Simulation summary

Q: What does DFT-r2SCAN give for a (101)-oriented Nb2Ni surface (space group I4/mcm) (11.4 Å slab)?
A: The surface energy is 2.64 J/m².

Q: What does DFT-PBEsol give for the (001) surface of FeAuZn (space group P4/nmm) (9.5 Å film)?
A: The surface energy is 1.16 J/m².

Q: What does DFT-r2SCAN give for the (010) surface of Pd4Te (space group Fdd2) (9.9 Å film) (remark: doubtful: it includes the strain energy of another functional's geometry)?
A: The surface energy is 1.14 J/m².

Q: What does DFT-HSE06 give for a (100)-oriented ordered Ga0.75Al0.25P0.75As0.25 surface (space group Pmm2) (9.7 Å slab)?
A: The surface energy is 0.85 J/m².

Task: estimate the r2SCAN+SOC result for a (100)-oriented LaRuPdSi2 surface (space group I-4m2) (12.3 Å slab) (remark: doubtful: it includes the strain energy of another functional's geometry).
Answer: surface energy 1.60 J/m²

Q: What does MACE-MPA-0 (machine-learned potential) give for a (0001)-oriented LaY4 surface (space group R-3m) (14.4 Å slab)?
A: The surface energy is 0.11 J/m².

Q: What does SOGGA give for a (100)-oriented Zr2Co2Sn surface (space group P4/mbm) (10.6 Å slab) (remark: doubtful: it includes the strain energy of another functional's geometry)?
A: The surface energy is 2.04 J/m².

Q: What does DFT-HSE06 give for a (10-10)-oriented Na3Ba3As2Bi surface (space group P-62m) (14.2 Å slab)?
A: The surface energy is 0.52 J/m².

Q: What does r2SCAN+D3(BJ)-ATM give for a (100)-oriented ordered Mg0.4Cd0.2Zn0.4S surface (space group I-4m2) (3.9 Å slab)?
A: The surface energy is 0.58 J/m².

Q: What does DFT-HSE06 give for the (0001) surface of Nb3C2 (space group R-3c) (12.5 Å film) (remark: doubtful: it includes the strain energy of another functional's geometry)?
A: The surface energy is 3.50 J/m².

Task: estimate the MACE-MPA-0 (machine-learned potential) result for the (100) surface of TaNbSe8 (space group P422) (11.8 Å film).
Answer: surface energy 0.06 J/m²

Task: estimate the DFT (LDA) result for the (110) surface of ScZrRuIn (space group P4mm) (11.4 Å film) (remark: doubtful: it includes the strain energy of another functional's geometry).
Answer: surface energy 1.76 J/m²